{"formula": "AgF₆KNi₂", "sg": "P4/mmm", "xc": "r²SCAN+U", "energy lowering from the most stable collinear to a spiral spin structure [meV per magnetic atom]": 0.0, "share of the cost of twisting the spins removed by exchange frustration [%]": 10, "deviation from collinearity of the nearest mutually rotated spins in the spin spiral [°]": 0.00, "spin rotation per unit length along the spiral propagation direction [° per nm]": 0}
{"formula": "Na3Ni2SbO6", "sg": "C2/m", "xc": "r²SCAN+U", "energy lowering from the most stable collinear to a spiral spin structure [meV per magnetic atom]": 0.0, "share of the cost of twisting the spins removed by exchange frustration [%]": 5, "deviation from collinearity of the nearest mutually rotated spins in the spin spiral [°]": 0.00, "spin rotation per unit length along the spiral propagation direction [° per nm]": 0}
{"formula": "As₂BaNi₂O₈", "sg": "R-3", "xc": "r²SCAN+U", "energy lowering from the most stable collinear to a spiral spin structure [meV per magnetic atom]": 0.0, "deviation from collinearity of the nearest mutually rotated spins in the spin spiral [°]": 0.00, "spin rotation per unit length along the spiral propagation direction [° per nm]": 0}
{"formula": "MnFeAl", "sg": "P63/mmc", "xc": "r2SCAN", "energy lowering from the most stable collinear to a spiral spin structure [meV per magnetic atom]": 0.0, "spin rotation per unit length along the spiral propagation direction [° per nm]": 0, "deviation from collinearity of the nearest mutually rotated spins in the spin spiral [°]": 0.00, "share of the cost of twisting the spins removed by exchange frustration [%]": 35}